bilayer of WSSe (S-W-Se from the bottom) on MoSe2 sliding from AbA BaB to AbA CbC stacking, stacking order: bottom → top, anions: uppercase, in-plane lattices: strained to match | DFT (LDA) (remark: not checked against measurements) | peak interlayer shear stress (out of AbA BaB stacking) 735 MPa
an antiparallel bilayer of SnSe2 on GaSe sliding from AbbA BaC to AbbA CbA stacking, sites lettered from the bottom, anions in capitals, strained to a common lattice | r2SCAN+rVV10 (remark: not checked against measurements; the shear stress is rough) | peak interlayer shear stress (out of AbbA CbA stacking) 296 MPa
bilayer of WSSe (Se-W-S from the bottom) on MoSSe (Se-Mo-S from the bottom) sliding from AbA BcB to AbA CaC stacking, stacking order: bottom → top, anions: uppercase, in-plane lattices: strained to match | DFT (LDA) (remark: not checked against measurements) | peak interlayer shear stress (out of AbA CaC stacking) 762 MPa